{"compound": "cubic strontium hafnium oxide", "method": "LDA", "remark": "doubtful: it includes the strain energy of another functional's geometry", "energy difference ΔE with respect to the I4/mcm phase [meV atom⁻¹]": 44.26}
{"compound": "rhombohedral perovskite lanthanum aluminum oxide", "method": "WC", "remark": "doubtful: it includes the strain energy of another functional's geometry", "energy difference ΔE with respect to the I4/mcm phase [meV atom⁻¹]": 0.050}